{"compound": "ZrSnSe4", "space_group": "P21/m", "system": "sheet, 2 layers", "method": "HSE06+D3", "calculated electronic band gap [eV]": 1.36}
{"compound": "FeIr4Zn", "space_group": "P4/mmm", "method": "MACE-MPA-0 (machine-learned potential)", "remark": "not the ground state", "compression modulus [GPa]": 242}